First-principles data

Task: estimate the r²SCAN+rVV10 result for a neutral N atom on Si's site in H-covered Si(001)-2×1, strained by +3.0% in its plane (2.51 nm² cell) (remark: includes a rearrangement of the surface; the dopant has lost some of that site's bonds).
Answer: mean N–host bond distance with N in the 2nd atomic layer 1.80 Å, mean host–N bond length for substitutional N in the third atomic layer between the dimer rows 1.85 Å and mean N-host bond distance (N in the 6th atomic layer) 1.85 Å